Formula & Case & Functional & Remark & Most negative segregation energy among the sites, from the most stable site in bulk Mo (negative = attractive) [eV] \\
\hline
P segregated to the Σ17 (530)[001] symmetrical tilt grain boundary in body-centered cubic Mo & 1.15 solute atoms per nm² & DFT-r2SCAN & this method missed its lab check & -1.88 \\